{"formula": "CH3CH2OH* → CH2CH2OH* + H* on Ru(0001) precovered with 1.3 hfac nm⁻²", "case": "1.59 nm² cell, hfac: hexafluoroacetylacetonate", "xc": "r2SCAN+rVV10//rev-vdW-DF2", "remark": "the same calculation in rev-vdW-DF2 missed its lab check on clean surfaces' barriers; the clean surface's cell may differ in width", "change in transition-state energy from the clean surface, with both energies relative to the gas [eV]": -0.28}
{"formula": "gaseous SiMe3(O2CH)", "case": "name: (formato)trimethylsilane", "xc": "binary-encounter-Bethe (BEB) theory on Hartree-Fock orbitals with an ωB97M-V threshold", "remark": "not checked against measurements", "12 eV total electron ionisation (EI) cross-section [Å²]": 0.131}
{"formula": "amorphous HfO2 with 6.7 OH per nm²", "case": "N atom (in C4H13HfN2O; bonded to 2 C and Hf) of the adsorbed product of the step O-Hf(NMe2)3* + H2O → O-Hf(NMe2)2(OH)* + HNMe2 (earlier: Hf(NMe2)4 binds at O-H and loses NMe2 as HNMe2), coverage 0.84 per nm²", "xc": "r2SCAN+rVV10", "remark": "one small patch, and a learned potential made the glass; the product may have lower forms", "length of the N–C bond [Å]": 1.45, "length of the N–Hf bond [Å]": 2.04, "height above the topmost non-hydrogen atom of the adsorbate-free surface [Å]": 1.9}
{"formula": "β-Si3N4", "sg": "P63/m", "case": "Al on Si's site next to Si on N's site, on the N site with 3 Si neighbours at a mean 1.74 Å, net spin 1 μB at charge -1 and 0 μB at charge -2", "xc": "HISS", "remark": "one charge is never the lowest (negative U); the pair isn't bound at some charges; this method missed its lab check", "double acceptor level (−/2−) above Ev [eV]": 4.08, "double acceptor level (−/2−) below Ec [eV]": 2.54}
{"formula": "alpha-quartz SiO2", "sg": "P3221", "case": "Ge on Si's site next to S on O's site, charge -1, spin 1/2, about C1 symmetry, nucleus: S with 1 Si at 2.03 Å and 1 Ge at 2.39 Å, part of the defect, 2.39 Å from the atom with the most spin", "xc": "hybrid DFT (HSE06)", "remark": "a lower, rearranged state exists; the isotropic part lacks core polarization", "³³S hfcc a_iso [MHz]": 49.6, "³³S anisotropic hf interaction constant b (A_parallel = a_iso + 2b) [MHz]": 32.8}
{"formula": "c-In2O3", "case": "carbon at the oxygen position paired with titanium at the indium position, charge +2, spin 1/2, on the In site with 6 O at a mean 2.19 Å, about C1 symmetry, nucleus: Ti with 5 O at 1.97 to 2.07 Å and 1 C at 1.99 Å, part of the defect, 1.99 Å from the atom with the most spin", "xc": "PBEsol on HSE06 geometries", "integrated spin magnetization in the atom's Voronoi volume [electrons]": 0.049}
{"formula": "bare Ge(100), with buckled dimers (p(2×2))", "case": "surface Ge atom (bonded to 3 Ge, and to O of the adsorbate; 0.4 Å below the adsorbate-free surface's top heavy atom) beside the adsorbed product of the step MeOH → OMe* + H* (MeOH dissociates at a bond to H), coverage 0.78 per nm²", "xc": "r2SCAN+rVV10", "remark": "the product may have lower forms", "shortest Ge–Ge bond length [Å]": 2.47, "upper end of the Ge–Ge bond-length range [Å]": 2.49, "surface–adsorbate Ge–O bond length [Å]": 1.79}
{"formula": "pristine cobalt (0001) substrate", "case": "surface Co atom (bonded to 9 Co, and to N of the adsorbate; 0.1 Å above the adsorbate-free surface's top heavy atom; one of 3 alike) beside the adsorbed product of the step NMe2* → NMe* + CH3* (earlier: NMe2 is adsorbed alone), adsorbed at a surface density of 1.19 × 10¹⁴ per cm²", "xc": "PBEsol ΔSCF on r2SCAN+rVV10 geometries", "remark": "its lab check passed, but had no case like this; the product may have lower forms; about the mean of a spin-split line", "cobalt 2p3/2 core-electron binding energy shift (ΔCEBE) from the same level in the substrate [eV]": -0.04}
{"formula": "interstitial N in a stack of amorphous Ta2O5 between TiN(001) electrodes with 5.2 more O per nm²", "case": "0.8 Å from the electrode's outer plane at interface 1, 8.6×10¹³ per cm²", "xc": "DFT (PBEsol)", "remark": "one site in one model; not checked against measurements", "formation energy with EF at the electrode Fermi level, relative to N2 molecules [eV]": 1.77}
{"formula": "clean Si(100)-p(2×2) buckled-dimer surface after addition of 1.7 Br atoms per nm²", "case": "recoil ejection of SiBr from the surface, whole SiBr group kicked along the outward surface normal, 3 Si–Si bonds to the surface, group's Si atom 2.08 Å below the topmost atom, 1.18 nm² cell, 0 K", "xc": "PBEsol on r2SCAN geometries", "remark": "the same calculation in r2SCAN missed its lab check on differences between elements' cohesive energies", "frozen-geometry removal energy E_rem of neutral SiBr [eV]": 5.86}
{"formula": "Ga2O3 in the amorphous state", "case": "O atom (bonded to 3 Ga; 2.94 Å from the defect) at an O vacancy holding two H (charge +2; as one H on metal and a hydroxyl; the missing O was bonded to 3 Ga; nearest metals Ga at 1.8 Å, Ga at 1.9 Å, Ga at 2.3 Å, Ga at 3.0 Å and Ga at 3.7 Å)", "xc": "LAK on r2SCAN geometries", "remark": "such values missed their lab check; a learned potential made the glass", "¹⁷O quadrupole coupling C_Q (eQV_zz/h) [MHz]": 5.78}
{"formula": "gas-phase dissociative electron attachment e⁻ + TiH(iPr)3 → Ti(iPr)3 + H⁻", "xc": "PBE0-D3(BJ)//ωB97X-D3(BJ)", "remark": "not checked against measurements", "reaction threshold energy from thermochemistry at 0 K [eV]": 2.13}
{"formula": "hydroxyl-terminated α-Al2O3(0001) (15.3 μ-OH/nm²)", "case": "band of the O-H stretch of hydrogen-bonded OH bonded to two Al and Ru (one mode per cell) at the reacting site after the step Ru(chd)(CO)3 → Ru(chd)(CO)2* + CO (chd = 1,3-cyclohexadiene), cell area 1.4 nm²", "xc": "r2SCAN+rVV10", "remark": "such values missed their lab check in r2SCAN+rVV10; the product may have lower forms; rough for a hydrogen-bonded group", "anharmonic wavenumber estimated from a Morse potential [cm⁻¹]": 3251}
{"formula": "zircon-type HfSiO4", "case": "fluorine at the oxygen position paired with an oxygen vacancy defect, charge 0, spin 1/2, about Cs symmetry, nucleus: O with 1 Si at 1.63 Å and 2 Hf at 2.12 to 2.25 Å, 3.03 Å from the atom with the most spin, mean of 2 alike", "xc": "PBEsol on HSE06 geometries", "remark": "this charge is never the stable one; the sign means little, as η is near 1", "¹⁷O NQCC [MHz]": -2.57}
{"formula": "gas-phase conversion of SiHCl3 to SiHBrCl2 via protonolysis by HBr with release of HCl", "xc": "ωB97X-D3(BJ)", "298 K reaction entropy at 1 bar [J/(mol K)]": 8.8, "vibrational zero-point term in ΔrH [kJ/mol]": 0.5}
{"formula": "Pca2_1 Hf0.5Zr0.5O2 (011) slab in vacuum (8 cation layers)", "case": "c-axis polarization, plane-by-plane Hf/Zr alternation, 1 extra F⁻ on the + surface and as many F in place of O on the − surface per 37 Å² cell", "xc": "PBEsol on r2SCAN+rVV10 geometries", "remark": "not checked against measurements; the bare film is only metastable", "per-pair energy of placing charges on the bare film's surfaces by reaction with HF and elimination of H2O (negative means energetically favourable) [eV]": -3.558}
{"formula": "zinc-blende GaP", "sg": "F-43m", "case": "zinc at the gallium position paired with zinc at the gallium position, charge -1, spin 1/2, about C2v symmetry, nucleus: P with 3 Ga at 2.34 to 2.36 Å and 1 Zn at 2.39 Å, 3.82 Å from the atom with the most spin, mean of 2 alike", "xc": "DD-PBE0 on HSE06 geometries", "remark": "probably depends on the cell's size; the isotropic part lacks core polarization", "A_iso(³¹P) [MHz]": 43.7, "dipolar ³¹P hyperfine coupling T (A∥ = A_iso + 2T) [MHz]": 32.9}
{"formula": "OH-terminated m-ZrO2(-111) (4.5 bridging OH nm⁻²)", "case": "C atom (bonded to 2 H and 2 C; one of 2 alike) of intact adsorbed BuOH, adsorbed at a surface density of 0.75 × 10¹⁴ per cm²", "xc": "r2SCAN ΔSCF on r2SCAN+rVV10 geometries", "remark": "its lab check passed, but had no case like this; a bond of the surface opens", "C 1s core ionization energy (relative to the vacuum level of the surface with no adsorbate, calibrated using one experimental peak) [eV]": 289.95}
{"formula": "hexagonal La2O3(0001) hydroxylated to 10.0 OH groups/nm²", "case": "Cl atom (in Cl3Zr; bonded to Zr, and to La of the surface; accepting 2 H bonds from O; one of 2 alike) of the adsorbed product of the step O-H* + ZrCl4 → O-ZrCl3* + HCl, adsorbed at a surface density of 0.83 × 10¹⁴ per cm²", "xc": "HSE06 ΔSCF on r2SCAN+rVV10 geometries", "remark": "its lab check passed, but had no case like this; one of several forms of this termination; the surface is metastable, as it has a lower form; the product may have lower forms; a little less sure, as it converged slowly", "Cl 2p3/2 core ionization energy (relative to the vacuum level of the surface with no adsorbate, calibrated using one experimental peak) [eV]": 202.27}
{"formula": "an N vacancy with added 2 H near the interface of Si3N4 on the polar faces of Al0.25Ga0.75N", "case": "1.2 Å into the amorphous Si3N4 from interface 1, the metal face, (0001), of Al0.25Ga0.75N against Si3N4", "xc": "DFT (r2SCAN)", "remark": "one site in one model; the glass itself may hold the carrier; the defect moves or rebonds away from this site; the same calculation in HSE06 missed its lab check", "thermodynamic charge transition level ε(+3/+1) referenced to the Al0.25Ga0.75N valence band maximum [eV]": 0.92}
{"formula": "CH3CCH(ads) on Ti5Si3(0001) with Si/Ti termination", "xc": "r2SCAN+rVV10//rev-vdW-DF2", "remark": "the same calculation in rev-vdW-DF2 missed its lab check on binding energies; run without spin, with rev-vdW-DF2's change with spin added; the program warned about an electronic state", "Gibbs free energy change on adsorption (harmonic) at 200 °C and 10 Pa [eV]": -3.20, "Gibbs free energy change on adsorption (harmonic) at 300 °C and 10 Pa [eV]": -2.91, "Gibbs free energy change on adsorption (harmonic) at 400 °C and 10 Pa [eV]": -2.63}
{"formula": "fcc Al Σ3(111)[1-10] symmetric tilt GB (coherent twin) with H solute", "case": "interstitial, 1.21 solute atoms/nm²", "xc": "LAK + Landauer transport", "remark": "the same calculation in r2SCAN missed its lab check on pure metals' clean boundaries; the solute hardly binds there; the solute's site lies off the boundary plane; may not be converged; the boundary changed form in its last relaxation", "increase in resistance-area product over the clean boundary [fΩ m²]": 0.039, "specific resistance (resistance × area) [fΩ m²]": 0.174, "mean electron reflectivity [%]": 19.2, "area-normalized Landauer conductance [×10¹⁵ S/m²]": 1.108}
{"formula": "N diffusion along the Σ3 (112)[1-10] symmetric tilt grain boundary in fcc Cu", "xc": "DFT (r2SCAN)", "remark": "this method missed its lab check", "relative stability of substitutional N (energy above the lowest-energy N state there) [eV]": 0.52, "ΔE(N_i) relative to the most stable N state there [eV]": 0.00}
{"formula": "Ni3Al intermetallic", "sg": "Pm-3m", "case": "I at a vacancy trap on the Al sublattice, I coordinated by 12 Ni, vacancy formation energy included, I from HI releasing H2, removed Al referenced to elemental Al", "xc": "RPBE on rescaled r2SCAN geometries", "remark": "not checked against measurements; run without spin, though r2SCAN would give the crystal moments", "energy of solution ΔE_sol (ZPE not included) [eV]": 3.87, "dissolution energy with r2SCAN zero-point correction [eV]": 3.89}
{"formula": "niobium nitride (Nb4N3)", "sg": "I4/mmm", "case": "O at a vacancy trap on the Nb sublattice, most stable of the nonequivalent Nb vacancy sites", "xc": "DFT (r2SCAN)", "remark": "not checked against measurements; the lowest interstitial has a host atom off its site, which may take a high barrier to reach; in the undisturbed crystal it would dissolve less, bind to vacancies more strongly and perhaps move faster", "log10 of the vacancy-to-host-atom ratio at which half of the oxygen is trapped at 100 °C": -19.1, "log10 of the vacancy-to-host-atom ratio at which half of the oxygen is trapped at 400 °C": -10.5, "log10 of the vacancy-to-host-atom ratio at which half of the oxygen is trapped at 800 °C": -6.5}
{"formula": "adsorbed CoCl on Si-terminated CoSi2(111) carrying 6.3 pre-adsorbed I per nm²", "case": "surface cell area 1.12 nm²", "xc": "RPBE//rev-vdW-DF2", "remark": "the same calculation in rev-vdW-DF2 missed its lab check on clean surfaces; the layer has a lower arrangement that the search missed", "formation energy E_f with respect to solid cobalt and gaseous HCl and H2 [eV]": -0.30, "adsorption energy relative to that on the clean surface (positive = destabilized) [eV]": 0.65}
{"formula": "borosilicate glass (Si30B8O72 model, Si:B = 15:4)", "case": "one N2 molecule, energetically preferred site in one glass model, centered 3.4 Å from the nearest atom of the unperturbed network, closest approach N–O at 3.21 Å, guest at rest", "xc": "r2SCAN+rVV10", "remark": "the glass is a bond-switching model", "net Bader charge on the molecule [e]": -0.01, "molecular bond length [Å]": 1.112, "max. glass-atom displacement [Å]": 0.02, "glass deformation energy E_def [eV]": 0.00}
{"formula": "TiSi(210) slab with one Cu atom substituted at the Si site 5.0 Å below its Si/Ti-terminated surface", "case": "axis convention b < c < a", "xc": "rev-vdW-DF2", "remark": "this method missed its lab check on pure metals", "substitution energy of Cu for Si relative to bulk Cu and bulk Si [eV]": 1.34}
{"formula": "Si27C18O45H54 model of porous organosilicate glass (SiCOH) with two methyls for every three silicon atoms", "case": "reaction Si-O + H2S → Si-SH + H-O of one molecule with one Si-O bond, attack on Si bonded to 4 O, cleaving one typical 1.61 Å bond to O that bridges 2 Si at 149°", "xc": "r2SCAN+rVV10", "remark": "not checked against measurements; the glass is a bond-switching model", "relative energy ΔE of the reactant complex (free gas + empty glass = 0) [eV]": -0.41}
{"formula": "Pca2_1 Hf0.5Zr0.5O2 (010) slab in vacuum (6 cation layers)", "case": "polar axis c, Hf and Zr in alternate planes, 2×1 cell, bare, doped with 1 Si for Hf per 53 Å² cell, dopants in the outermost cation layer", "xc": "LDA on r2SCAN+rVV10 geometries", "remark": "not checked against measurements", "Si incorporation energy with uptake of α-cristobalite SiO2 and release of monoclinic HfO2 [eV per Si]": -0.287, "change in vacuum-level offset upon doping (face nearer the dopants minus far face) [eV]": -0.15}
{"formula": "InGaZnO4 in the amorphous state", "case": "In atom (bonded to 6 O; 3.50 Å from the defect) at an O vacancy (charge +2; the missing O was bonded to 2 In and 2 Ga; nearest metals In at 2.2 Å, Ga at 2.3 Å, Ga at 2.4 Å, In at 2.7 Å and Ga at 3.3 Å)", "xc": "DFT (r2SCAN)", "remark": "such values missed their lab check, which had only other elements; a learned potential made the glass", "C_Q(¹¹⁵In) [MHz]": 180, "electric field gradient asymmetry parameter": 0.70}
{"formula": "BN", "sg": "F-43m", "case": "C on N's site next to Mg on B's site, in its lowest form at each charge", "xc": "DD-r2SCAN", "remark": "not checked against measurements", "lowest principal value of the defect elastic dipole, q = +1, Fermi energy at the valence-band maximum (expansion positive) [eV]": 18.0, "elastic dipole tensor, middle principal component, q = +1, EF at VBM, positive if the defect expands the lattice [eV]": 29.3, "P1 in the +1 charge state for EF = Ev (elastic dipole principal values ordered P1 ≥ P2 ≥ P3, positive for dilatation of the crystal) [eV]": 43.0}